Simulation summary

Within PET-OMat-S (machine-learned potential), bismuth at the tellurium position (Bi_Te) in orthorhombic Pb4S2SeTe (#25) (1 of 4 replaced) is found to have a substitutional energy of 1.5 eV.

Silver at the calcium position (Ag_Ca) in rhombohedral CaCdC2O6 (#148) (1 of 4 replaced) was studied in DFT (LDA) (remark: doubtful: it includes the strain energy of another functional's geometry), where its substitutional energy equals 7.9 eV.

Gallium at the zinc position (Ga_Zn) in tetragonal Y2CuZnAs2O2 (#115) (1 of 4 replaced) was studied in DFT-PBEsol, where its substitutional energy equals -0.1 eV.

Within PET-OMat-S (machine-learned potential), niobium at the tantalum position (Nb_Ta) in orthorhombic TaPt2Ni (#59) (1 of 8 replaced) is found to have a substitutional energy of 0.3 eV.

Gold at the niobium position (Au_Nb) (6-fold site) in tetragonal Nb3B2 (#127) (1 of 18 replaced) was studied in WC (remark: doubtful: it includes the strain energy of another functional's geometry), where its substitutional energy equals 3.9 eV.

Indium at the tin position (In_Sn) in hexagonal YZnSn (#194) (1 of 12 replaced) was studied in PET-OMAD-S (machine-learned potential), where its substitutional energy equals 0.5 eV.

Within BLYP, Cd substituting for In in Mg6LaIn2 (P4/mmm) (1 in 8) is found to have a substitutional energy of 0.0 eV.

Bismuth at the tin position (Bi_Sn) (site 7 of 8) in monoclinic ordered Sn0.5Ge0.1875Si0.3125 (#6) (1 of 16 replaced) was studied in PET-MAD-S 1.6 (machine-learned potential), where its substitutional energy equals 0.6 eV.

Within hybrid DFT (HSE06), chlorine at the tellurium position (Cl_Te) in monoclinic Cu2AlTeSe2 (#8) (1 of 6 replaced) (remark: doubtful: it includes the strain energy of another functional's geometry) is found to have a substitutional energy of -1.5 eV.

Antimony at the tin position (Sb_Sn) in tetragonal MgCo2Sn (#123) (1 of 8 replaced) was studied in PET-OMat-S (machine-learned potential), where its substitutional energy equals 0.0 eV.

Within SevenNet-l3i5 (machine-learned potential), N substituting for S (site 1 of 3) in Pb5SnS3Se3 (Pmm2) (1 in 12) is found to have a substitutional energy of 3.0 eV.

Within r2SCAN+D3(BJ), niobium at the aluminum position (Nb_Al) (next to 1 N) in rhombohedral Al6C3N2 (#166) (1 of 24 replaced) is found to have a substitutional energy of 2.1 eV.

Within r2SCAN+D3(BJ), Cd substituting for Al in HfRh4Zn2Al (P4/mmm) (1 in 4) is found to have a substitutional energy of 2.3 eV.

Within PET-OMAD-S (machine-learned potential), Re substituting for V in CV2 (P-3m1) (1 in 18) is found to have a substitutional energy of 0.6 eV.

In substituting for Mg in MgCo2P2 (I4/mmm) (1 in 5) was studied in DFT-PBEsol, where its substitutional energy equals 1.9 eV.

Within vdW-DF, chlorine at the sulfur position (Cl_S) (site 3 of 3) in trigonal Hg5ZnS3Se3 (#156) (1 of 9 replaced) (remark: doubtful: it includes the strain energy of another functional's geometry) is found to have a substitutional energy of 0.0 eV.

Within DFT (LDA), carbon at the germanium position (C_Ge) in monoclinic ordered Ge0.125Si0.875 (#13) (1 of 4 replaced) is found to have a substitutional energy of 1.1 eV.

Within DFT-PBEsol, S substituting for N in Sr3NBi (Pm-3m) (1 in 7) is found to have a substitutional energy of -1.8 eV.

Sr substituting for Ca in BaCaAu2 (P4/mmm) (1 in 8) was studied in DFT (LDA) (remark: doubtful: it includes the strain energy of another functional's geometry), where its substitutional energy equals 0.2 eV.

Palladium at the nickel position (Pd_Ni) (site 1 of 2) in tetragonal PtNi2Cu3Al6 (#99) (1 of 8 replaced) was studied in hybrid DFT (HSE06) (remark: doubtful: it includes the strain energy of another functional's geometry), where its substitutional energy equals -0.6 eV.

Mercury at the silver position (Hg_Ag) in rhombohedral Fr3Ag3Sb2 (#166) (1 of 12 replaced) was studied in MS-B86bl (remark: doubtful: it includes the strain energy of another functional's geometry), where its substitutional energy equals 0.5 eV.

S substituting for Te (site 2 of 2) in Nb2Te (C2/m) (1 in 12) was studied in r2SCAN+SOC (remark: doubtful: it includes the strain energy of another functional's geometry), where its substitutional energy equals -1.2 eV.

Within SevenNet-l3i5 (machine-learned potential), vanadium at the niobium position in cubic NbNi5 (#216) (1 of 4 replaced) is found to have a substitutional energy of 0.9 eV.

Gold at the rhodium position (Au_Rh) in orthorhombic NbRhAs2 (#62) (1 of 8 replaced) was studied in hybrid DFT (HSE06), where its substitutional energy equals 1.6 eV.